Simulation summary

At the r2SCAN meta-GGA level, InScO [R-3m] shows an a-axis length of 3.456 Å, a c-axis lattice parameter of 30.69 Å, a density ρ of 5.517 g/cm3, a mean nearest-neighbour (NN) spacing of 2.405 Å and a shortest interatomic distance of 2.055 Å. According to HSE06 hybrid DFT, a phosphorus-for-oxygen substitution (P_O) (site 1 of 14) in lanthanum pyrosilicate (La2Si2O7) [P1] (1 out of 28) has an a-axis length of 6.738 Å, a b-axis length of 7.140 Å, a c-axis lattice parameter of 7.115 Å, a d_avg (doped site to nearest atom) of 2.140 Å and a relative change in mean atomic volume of 2.947 %. According to r2SCAN+rVV10, a sodium-for-tin substitution (Na_Sn) (3-fold site) in tritin tetraoxide (Sn3O4) [P2_1/c] (1 out of 12) has an a-axis length of 7.846 Å, a b-axis length of 4.841 Å, a c-axis lattice parameter of 5.825 Å, an average bond length at the dopant site (3 nearest neighbors) of 2.204 Å and a relative change in mean atomic volume of -2.380 %. According to r2SCAN meta-GGA, TaCoSr2O6 [Fm-3m] has an a-axis length of 7.765 Å. At the DFT (PBEsol) level, InYMg [P31m] shows an a-axis length of 7.455 Å and a c-axis lattice parameter of 4.613 Å. According to r2SCAN meta-GGA, a silicon-for-arsenic substitution (Si_As) in Al4N2PAs [P3m1] (1 out of 4) has an a-axis length of 3.490 Å, a c-axis lattice parameter of 11.65 Å, an average bond length at the dopant site (4 nearest neighbors) of 2.343 Å and a relative change in mean atomic volume of -0.754 %. At the r2SCAN meta-GGA level, a sodium-for-aluminum substitution (Na_Al) in NiAs-type aluminium arsenide [P6_3/mmc] (1 out of 18) shows an a-axis length of 3.764 Å, a c-axis lattice parameter of 5.964 Å, an average bond length at the dopant site (6 nearest neighbors) of 2.727 Å and a relative change in mean atomic volume of 1.157 %. At the r2SCAN meta-GGA level, CrMoW2N4 [P-6m2] shows an a-axis length of 2.802 Å and a c-axis lattice parameter of 11.25 Å. According to r2SCAN meta-GGA, a tellurium-for-antimony substitution (Te_Sb) in GaIn3As2Sb2 [Pmm2] (1 out of 8) has an a-axis length of 4.444 Å, a b-axis length of 8.799 Å, a c-axis lattice parameter of 6.235 Å, an average bond length at the dopant site (4 nearest neighbors) of 2.873 Å and a relative change in mean atomic volume of 0.845 %. According to DFT (PBEsol), a ruthenium-for-aluminum substitution (Ru_Al) in B2 rhodium aluminide (Ru doping level: 6.25%) has an a-axis length of 2.980 Å, an average bond length at the dopant site (8 nearest neighbors) of 2.627 Å and a relative change in mean atomic volume of 0.769 %. At the HSE06 hybrid DFT level, a selenium-for-oxygen substitution (Se_O) in ZnNaKO2 [C2/c] (Se doping level: 12.5%) shows an a-axis length of 7.076 Å, a b-axis length of 10.29 Å, a c-axis lattice parameter of 5.562 Å, an average bond length at the dopant site (4 nearest neighbors) of 2.607 Å and a relative change in mean atomic volume of 10.18 %. According to r2SCAN meta-GGA, MgYSc2Cu4 [R-3m] has an a-axis length of 4.554 Å and a c-axis lattice parameter of 23.54 Å. At the DFT (PBEsol) level, HgCd3Te4 [Cm] shows an a-axis length of 7.955 Å, a b-axis length of 4.603 Å, a c-axis lattice parameter of 15.23 Å, a density ρ of 6.341 g/cm3, a mean nearest-neighbour (NN) spacing of 2.812 Å and a Cd–neighbour distance averaged over the 4 closest atoms of 2.813 Å. At the DFT (PBEsol) level, ZnBeTe2 [Pmc2_1] shows an a-axis length of 4.107 Å, a b-axis length of 7.143 Å, a c-axis lattice parameter of 6.786 Å, a density ρ of 5.499 g/cm3, a mean nearest-neighbour (NN) spacing of 2.480 Å and a Te–neighbour distance averaged over the 4 closest atoms of 2.531 Å. According to HSE06 hybrid DFT, Y3GaS6 [Cmc21] has an a-axis length of 10.66 Å, a b-axis length of 13.27 Å, a c-axis lattice parameter of 6.437 Å, a density ρ of 3.858 g/cm3, a mean nearest-neighbour (NN) spacing of 2.478 Å and a mean S NN distance of 2.410 Å. According to HSE06+D3, P substituting for As in AsOF [P21/c] (1 in 8) has an a-axis length of 5.134 Å, a b-axis length of 4.575 Å, a c-axis lattice parameter of 9.342 Å, an average bond length at the dopant site (3 nearest neighbors) of 1.614 Å and a relative change in mean atomic volume of -0.398 %. At the r2SCAN meta-GGA level, Cu2CdGeS2Se2 [C2] shows an a-axis length of 12.09 Å, a b-axis length of 5.629 Å and a c-axis lattice parameter of 5.641 Å. According to r2SCAN meta-GGA, Sc5InAl2 [I4/mcm] has an a-axis length of 7.607 Å and a c-axis lattice parameter of 12.26 Å. At the r2SCAN meta-GGA level, AgMg2Ca3 [P4/mmm] shows an a-axis length of 3.824 Å and a c-axis lattice parameter of 11.91 Å. According to r2SCAN meta-GGA, Cd5Mg2STe6 [Cm] has an a-axis length of 32.53 Å, a b-axis length of 4.552 Å and a c-axis lattice parameter of 6.391 Å. At the r2SCAN meta-GGA level, a gold-for-palladium substitution (Au_Pd) in ZnNiPd2 [Fm-3m] (1 out of 16) (remark: doubtful: the cells may be in different spin or electronic states, so their differences needn't come from the stated change) shows an a-axis length of 5.999 Å and a relative change in mean atomic volume of 0.852 %. At the r2SCAN meta-GGA level, Ca2Pd3 [P4/mbm] shows an a-axis length of 7.079 Å, a c-axis lattice parameter of 4.120 Å, a density ρ of 6.425 g/cm3, a mean nearest-neighbour (NN) spacing of 2.740 Å and a shortest interatomic distance of 2.662 Å. According to DFT (PBEsol), Zn substituting for Cd in Pb2CdSn3S6 [P-1] (1 in 4) has an a-axis length of 4.093 Å, a b-axis length of 8.176 Å, a c-axis lattice parameter of 9.105 Å, an average bond length at the dopant site (6 nearest neighbors) of 2.676 Å and a relative change in mean atomic volume of -0.385 %. According to r2SCAN meta-GGA, Pd substituting for Pt in Pt2In3 [P-3m1] (1 in 18) has an a-axis length of 4.579 Å, a c-axis lattice parameter of 5.543 Å, an average bond length at the dopant site (11 nearest neighbors) of 2.899 Å and a relative change in mean atomic volume of -0.004 %. At the r2SCAN+D3(BJ) level, CaAu2GeS2Se2 [C2] shows an a-axis length of 10.71 Å, a b-axis length of 7.031 Å and a c-axis lattice parameter of 6.418 Å. At the r2SCAN meta-GGA level, a sodium-for-indium substitution (Na_In) in chalcopyrite copper indium disulfide (1 out of 10) shows an a-axis length of 5.524 Å, a c-axis lattice parameter of 11.16 Å, an average bond length at the dopant site (4 nearest neighbors) of 2.632 Å and a relative change in mean atomic volume of 0.362 %. At the r2SCAN meta-GGA level, ScIn2AlN4 [R3m] shows an a-axis length of 3.167 Å and a c-axis lattice parameter of 31.00 Å. According to r2SCAN meta-GGA, a gallium-for-aluminum substitution (Ga_Al) (next to 3 Ag, 5 Al and 5 Cu) in Al5Cu2Ag [Cm] (1 out of 15) has an a-axis length of 8.972 Å, a b-axis length of 2.843 Å, a c-axis lattice parameter of 9.429 Å, an average bond length at the dopant site (13 nearest neighbors) of 2.805 Å and a relative change in mean atomic volume of 0.184 %. At the r2SCAN meta-GGA level, La8As5S3 [R-3m] shows an a-axis length of 8.617 Å and a c-axis lattice parameter of 21.05 Å. At the r2SCAN+D3(BJ) level, Ge substituting for Sb in BiSbAs2 [R3m] (1 in 7) shows an a-axis length of 3.982 Å, a c-axis lattice parameter of 24.02 Å, an average bond length at the dopant site (3 nearest neighbors) of 2.576 Å and a relative change in mean atomic volume of -2.097 %. At the DFT (PBEsol) level, an iron-for-nickel substitution (Fe_Ni) (next to 6 Al, 2 Cu and 6 Ni) in Al5CuNi6 [Immm] (Fe doping level: 16.7%) shows an a-axis length of 4.033 Å, a b-axis length of 5.666 Å, a c-axis lattice parameter of 12.09 Å, an average bond length at the dopant site (14 nearest neighbors) of 2.623 Å and a relative change in mean atomic volume of -0.383 %. At the HSE06 hybrid DFT level, ordered Mg0.5Zn0.5O [P-4m2] shows an a-axis length of 3.236 Å, a c-axis lattice parameter of 9.081 Å, a density ρ of 4.248 g/cm3, a mean nearest-neighbour (NN) spacing of 1.972 Å and a shortest interatomic distance of 1.965 Å.